Mg3InN in Pm-3m
functional: phonons alone in r2SCAN, at 300 K
electron MFP at room temperature (r²SCAN, incl. SOC correction if any): 15.1 nm
intrinsic (phonon-limited) resistivity ρ at room temperature: 11.94 μΩ-cm

KNiIO6 in P312
functional: r2SCAN+U
average volume per atom: 14.3 Å³ per atom

La3AsS2 in Immm
functional: DFT (PBEsol)
room-temperature resistivity: 16.6 μΩ-cm

Mn2Ge3O8 in C2/m
functional: Boltzmann equation in r2SCAN+U
remark: without scattering by spins
ratio of κph along the most conductive direction to that along the least conductive (300 K, Boltzmann equation, r²SCAN+U): 1.63
lowest directional κL at room temperature (r2SCAN+U, phonon BTE): 8.41 W/m·K
average κ_lat (r2SCAN+U, 300 K): 10.98 W/m·K

PrZnSbO in P4/nmm
functional: DFT (r2SCAN)
lattice thermal conductivity along the most conductive direction at room temperature (BTE, r2SCAN): 4.43 W/m·K

Li5Ba3Cu2 in P4/mbm
functional: DFT (r2SCAN)
bulk modulus: 14 GPa

MgC4N2H4Cl2 in Cmmm
functional: DFT (r2SCAN)
mass per unit volume: 1.82 g/cm^3
decomposition energy (negative if stable): 188 meV atom⁻¹
E_coh: 4.63 eV atom⁻¹

fcc Ca
functional: phonons alone in r2SCAN, at 300 K
electron mean free path λ at room temperature (r2SCAN): 21.8 nm

In3AlSb4 in P-43m
functional: r2SCAN, of the electrons alone, at long wavelengths
n: 3.651
double refraction: 0.000

Ba2CaO3 in P-3m1
functional: DFT (r2SCAN)
enthalpy of formation: -2.82 eV atom⁻¹

Ho2Ir2Si in C2/c
functional: DFT (r2SCAN)
average volume per atom: 19.4 Å³ per atom

ScTi2N2 in Immm
functional: DFT (r2SCAN)
logarithmic average phonon frequency ω_log in r2SCAN: 38.4 meV
intrinsic London penetration depth calculated with r²SCAN: 61 nm
coherence length ξ of the defect-free superconductor calculated with the r2SCAN functional: 86 nm
spread of SC gap Δ(k) over the FS, r2SCAN: 109 %
λep⟨(ħω)²⟩ with the r²SCAN functional: 1069 meV²

Ca2P2Se6 in P21/c
functional: r2SCAN, without spin-orbit coupling, over all directions
CBM effective mass: 1.55 m_e

Hf6C in R-3, (11-23) surface
functional: DFT (r2SCAN)
WF: 3.89 eV

Ca3Ir2Sn2 in Pbcm
functional: r2SCAN+rVV10, with independent particles
optical constant k of the film at 248 nm: 1.62
index of refraction of the film at 248 nm: 1.70

Ag3NSeO3 in R3c, (0001) surface plane
functional: r2SCAN+rVV10
remark: may be polar
surface energy: 0.81 J/m²

Ti6SiN4 in Cmcm
functional: DFT (r2SCAN)
electrical resistivity due to phonon scattering at room temperature in the direction of highest conductivity, calculated with r²SCAN: 46.22 μΩ-cm

anti-CdCl2-type Y2C
functional: a calculation of the electrons' pair interaction (RPA screening on LDA's bands, with Morel-Anderson retardation)
renormalized Coulomb parameter μ* at a phonon frequency of 25 meV: 0.19

Ca4TeSe3 in R3m, temperature: 300
functional: hybrid DFT (HSE06)
largest principal value of the lattice thermal conductivity tensor at room temperature (HSE06, phonon BTE): 4.00 W/m·K
direction-averaged LTC in the isotopically pure limit at room temperature (phonon BTE at the HSE06 level): 3.37 W/m·K
HSE06-BTE ratio of four-phonon to total scattering for heat-conducting modes at room temperature: 13.1 %
phonon mean free path at which the normalized cumulative κL reaches 0.5 (BTE with HSE06, T = 300 K): 18.5 nm
aa component of the lattice thermal conductivity tensor at room temperature (phonon Boltzmann equation, DFT-HSE06): 4.00 W/m·K
BTE-calculated LTC along the b axis at room temperature using HSE06: 4.00 W/m·K

Nb8Os in I4/mmm, (332) surface plane
functional: DFT (r2SCAN)
surface energy: 2.68 J/m²

MoBr3 in P63/mcm
functional: r2SCAN+U+rVV10
net magnetic moment μ: 0.00 μB/atom

NaSrZn2GaSi in Fmmm
functional: r2SCAN+rVV10
mass per unit volume: 4.02 g/cm^3
decomposition energy (negative if stable): 152 meV atom⁻¹
E_coh: 2.57 eV atom⁻¹
total density of states (TDOS) at EF: 0.45 per eV per atom

BaTe2O6 in Cmcm
functional: DFT (r2SCAN)
enthalpy of formation: -1.68 eV atom⁻¹

Rh4In3Ga in Im-3m
functional: r2SCAN+rVV10
modulus of elasticity in shear: 30 GPa
E: 86 GPa